Simulation summary

r2SCAN, of the electrons alone, at long wavelengths gives Nb2Sr4O9 (space group P-3c1, #165) a birefringence of 0.037 and a refractive index of 1.928.
DFT (r2SCAN) gives ZrHf2Sb (space group P42/mmc, #131) a density of 10.94 g/cm³, an energy above competing phases of 143 meV/atom, a cohesive energy of 5.60 eV/atom and a states at Fermi level of 1.19 per eV per atom.
DFT (r2SCAN) predicts that D024 Pt3Ti has a density of 17.44 g/cm³, an energy above competing phases of -65 meV/atom, a cohesive energy of 6.33 eV/atom and a states at Fermi level of 0.23 per eV per atom.
r2SCAN+rVV10 predicts that the (0001) surface plane of Sn2InS4 (space group R-3m, #166) has a work function of 5.56 eV.
HSE06, without spin-orbit coupling gives ZnMgS2 (space group Pna21, #33) (wavelength: 580, thickness: 600, diameter: 10, bias: 0.5, gap: HSE06, bands: semilocal) a calculated band gap in the photodiode of 4.08 eV.
DFT (r2SCAN) gives the (001) surface plane of In6Mg6La (space group Immm, #71) a surface energy of 0.62 J/m².
DFT (r2SCAN) predicts that the (40-1) surface plane of TlAs (space group C2/m, #12) has a surface energy of 0.22 J/m².
r2SCAN+rVV10 gives Pr7Li8Ge10 (space group Cmmm, #65) a formation energy of -0.79 eV per atom.
r2SCAN+rVV10 predicts that La3SrTe4 (space group Cmmm, #65) has a magnetic moment of 0.00 μB per atom.
DFT (r2SCAN) predicts that Sr2Ta2O7 (space group Cmcm) has a shear modulus of 77 GPa and a Young's modulus of 195 GPa.
G0W0 with the Bethe-Salpeter equation (from r2SCAN) gives TaKOBr4 (space group C2, #5) a calculated optical gap by G0W0 and the Bethe-Salpeter equation of 3.21 eV, an energy of the lowest direct exciton by G0W0 and the Bethe-Salpeter equation of 3.22 eV and a calculated binding energy of the exciton that the optical gap counts of 1.15 eV.
Boltzmann equation in the hybrid HSE06 gives InMg2CuSe4 (space group I-42m, #121) (temperature: 300) a mean lattice thermal conductivity at 300 K by the Boltzmann equation in HSE06 of 6.29 W/(m K), a lattice thermal conductivity in its worst direction at 300 K by the Boltzmann equation in HSE06 of 5.72 W/(m K), a ratio of the best direction's lattice thermal conductivity to the worst's at 300 K by the Boltzmann equation in HSE06 of 1.15, a mean width of the phonons, as a share of their frequency, at 300 K by the Boltzmann equation in HSE06 of 1.60 % and a share of the lattice thermal conductivity that is tunnelling between modes at 300 K by the Boltzmann equation in HSE06 of 2.00 %.
DFT (r2SCAN) gives HfSc4N4 (space group R-3m, #166) a volume of 12.9 Å³ per atom.
phonons at Γ and the response to a field (r2SCAN+rVV10) predicts that Ga2Sr3P4 (space group C2/c, #15) has a static permittivity, as AMSET was given it of 16.0 and a polar phonon's effective energy of 31 meV.
DFT (r2SCAN) gives stannite CdAg2GeSe4 (space group I-42m, #121) a bulk modulus of 53 GPa.
r2SCAN+U predicts that the (31-1) surface plane of W3Ni2MgO12 (space group P2/c, #13) has a surface energy of 0.88 J/m².
phonons at Γ and the response to a field (r2SCAN) gives CuKTe (space group P63/mmc, #194) a static permittivity, as AMSET was given it of 8.9 and a polar phonon's effective energy of 19 meV.
r2SCAN, with HSE06's ε∞ gives MnZn3S4 (space group P3m1, #156) a highest vibration at Γ, with the longitudinal shift of 349 cm⁻¹.
r2SCAN with spin-orbit coupling predicts that Cd3Ni2La2 (space group Cmmm, #65) has an inversion energy by r2SCAN (negative if inverted) of -0.54 eV.
Boltzmann equation in r2SCAN gives Mg2GeO4 (space group Fd-3m) a share of the lattice thermal conductivity that is tunnelling between modes at 300 K by the Boltzmann equation in r2SCAN of 2.00 %, a ratio of the best direction's lattice thermal conductivity to the worst's at 300 K by the Boltzmann equation in r2SCAN of 1.00, a lattice thermal conductivity in its worst direction at 300 K by the Boltzmann equation in r2SCAN of 34.25 W/(m K), a mean width of the phonons, as a share of their frequency, at 300 K by the Boltzmann equation in r2SCAN of 0.76 % and a mean lattice thermal conductivity in r2SCAN at 300 K of 34.25 W/(m K).
hybrid DFT (HSE06) gives HfSi2O6 (space group C2/c, #15) a calculated least direct gap of 7.52 eV.
DFT (r2SCAN) gives SrBa (space group Cmmm, #65) a volume of 61.7 Å³ per atom.
hybrid DFT (HSE06) gives CdTa2O6 (space group Pbcn) a lattice thermal conductivity along a at 300 K by the Boltzmann equation in HSE06 of 3.73 W/(m K), a lattice thermal conductivity along b at 300 K by the Boltzmann equation in HSE06 of 3.07 W/(m K), a lattice thermal conductivity along c at 300 K by the Boltzmann equation in HSE06 of 4.51 W/(m K), a free path beyond which half of the heat is carried at 300 K by the Boltzmann equation in HSE06 of 33.9 nm, a mean lattice thermal conductivity with one isotope of each element at 300 K by the Boltzmann equation in HSE06 of 3.81 W/(m K) and a share of the heat-carrying phonons' scattering that is by four-phonon collisions at 300 K by the Boltzmann equation in HSE06 of 7.2 %.
G₀W₀@r2SCAN gives PdSr2 (space group C2/m, #12) a lifetime of electrons at 2 eV by G0W0 of 3.6 fs, an inelastic mean free path of electrons at 2 eV by G0W0 of 1.1 nm, an inelastic mean free path of electrons at 5 eV by G0W0 of 0.3 nm, a lifetime of holes at 2 eV by G0W0 of 8.6 fs and an inelastic mean free path of holes at 2 eV by G0W0 of 1.5 nm.